At the PET-OMat-S (machine-learned potential) level, Hf3Ti3Cr2N8 (Immm) shows a formation energy of -1.44 eV/atom.

According to LDA (VWN), the (0001) surface of Ru3Ga (P63/mmc) (8.6 Å film) (remark: doubtful: it includes the strain energy of another functional's geometry) has a surface energy of 2.13 J/m2.

According to MACE-MPA-0 (machine-learned potential), Al6SiGe (P-6m2) has a shear modulus (Hill average) of 9.63 GPa, a Young's modulus (Hill average) of 27.51 GPa, a highest zone-centre vibration of the computed cell of 246.8 cm⁻¹, an energy of mixing from Al3Ge and Al3Si in the P63/mmc structure of 5.705 meV/atom and a Poisson's ratio (Hill average) of 0.429.

At the PBE level, CoAuSi2 (Pmn21, No. 31) shows a density of states within about 0.2 eV of the Fermi level of 0.373 states/eV per atom.

According to PBEsol, a (10-10)-oriented TiMoN2 surface (P-3m1, No. 164) (t_film = 7.4 Å) has a work function of 4.31 eV.

At the PET-OMat-S (machine-learned potential) level, a (1 0 0)-oriented PtNiGeSi surface (Pmn21, No. 31) (t_film = 7.1 Å) shows a surface energy of 1.33 J/m2.

According to PBE, a (0 0 1)-oriented body-centered cubic gold surface (t_film = 5.0 Å) has a mean distance to the nearest neighbour of 2.840 Å, a distance between the film's outermost nuclei of 3.197 Å and a shortest distance between two atoms of 2.840 Å.

At the PBE level, neutral interstitial sulfur in Zn4SSe2Te (P3m1, No. 156) (32-atom cell, chemical potentials of the pure elements) shows a formation energy of 1.40 eV.